cassiterite (tin dioxide), yttrium-on-tin substitution (YSn), charge 0, spin 1/2, about Cs symmetry, nucleus: Sn with 6 O at 2.03 to 2.08 Å, 4.96 Å from the atom with the most spin, mean of 2 alike by HSE06 (remark: the isotropic part lacks core polarization) → tin-119 hyperfine tensor eigenvalue with the smallest absolute value 11.0 MHz, A(¹¹⁹Sn) principal value (middle in magnitude) 13.1 MHz, largest-magnitude principal value of the ¹¹⁹Sn hyperfine tensor 13.2 MHz